Calculated properties

Formula	Space group	System	Method	Remark	a_iso(⁹¹Zr) [MHz]
m-O2Zr	-	Pd_Zr, charge +1, spin 1/2, about C1 symmetry, nucleus: Zr with 7 O at 2.04 to 2.30 Å, 4.78 Å from the atom with the most spin	DD-PBE0 on HSE06 geometries	hardly checked against measurements for such a metal; a lower, rearranged state exists; the isotropic part is numerically unsure by about 3 MHz; the isotropic part lacks core polarization	-0.57
HfZrO4	Pc	Al on Hf's site next to W on Hf's site, polar orthorhombic phase, Hf and Zr in alternate (001) planes, charge 0, spin 1/2, about C1 symmetry, nucleus: Zr with 7 O at 2.01 to 2.35 Å, 3.46 Å from the atom with the most spin	PBEsol on HSE06 geometries	hardly checked against measurements for such a metal; the isotropic part is numerically unsure by about 3 MHz; the isotropic part lacks core polarization	-13.3